DFT results

Compound	Case	Theory	Remark	Transition level above valence band (0/-2) [eV]
oxygen interstitial in melt-quenched amorphous InGaZnO₄ (3 K/ps)	mean over sites	r2SCAN meta-GGA	a learned potential made the glass; not checked against measurements, and a related check on crystals missed	0.70